DFT results

- Ca₂Nb₂O₇ (C2/m), biaxial ε∥ = -2%, (001) plane: DFT-r2SCAN (remark: doubtful) hole mass (harmonic mean over directions) 1.875 m_e
- C₇H₆FN₃O₄S₂ (P1), biaxial ε∥ = +1.2%, (001) plane: rVV10 (remark: doubtful) hole mass (harmonic mean over directions) 6.824 m_e
- K₂AlH₅ (P4/mmm): DFT-PBEsol hole mass (harmonic mean over directions) 0.834 m_e, shear modulus (Hill average) 15.98 GPa, Young's modulus (Hill average) 38.51 GPa, elastic constant C11 44.13 GPa, elastic constant C12 1.53 GPa
- Cs₂NaYbCl₆ (Fm3̄m), biaxial ε∥ = -2.4%, (001) plane: DFT-r2SCAN (remark: doubtful) hole mass (harmonic mean over directions) 1.629 m_e
- LiGaSe₂ (Pccm): r²SCAN+D3(BJ) hole mass (harmonic mean over directions) 0.551 m_e, energy relative to the Ibam order 22.02 meV/atom
- alpha-KrF₂, pressurized to 1 GPa: GLLB-SC (remark: doubtful: the differences between the cells may be largely numerical noise or rounding) hole mass (harmonic mean over directions) 2.760 m_e
- MgGeAs₂ (I4̄2d), +2.4% biaxial strain parallel to (100), zero out-of-plane strain: DFT (LDA) hole mass (harmonic mean over directions) 0.084 m_e
- In₄Al₃As₄P₃ (R3m), pressurized to 3 GPa: DFT-r2SCAN hole mass (harmonic mean over directions) 0.237 m_e
- SrSnSe₂ (Pmc2₁): DFT-r2SCAN hole mass (harmonic mean over directions) 0.141 m_e
- Zn3PbCd6S2Te8 (P1): DFT-PBEsol (remark: doubtful) hole mass (harmonic mean over directions) 1.367 m_e
- Sr2IrH5 (I4mm): DFT-PBEsol hole mass (harmonic mean over directions) 1.141 m_e, shear modulus (Hill average) 29.30 GPa, Young's modulus (Hill average) 72.59 GPa, elastic constant C11 78.33 GPa, elastic constant C12 33.86 GPa
- C₂H₁₂B₂N₂ (P2₁/c): DFT (LDA) hole mass (harmonic mean over directions) 1.903 m_e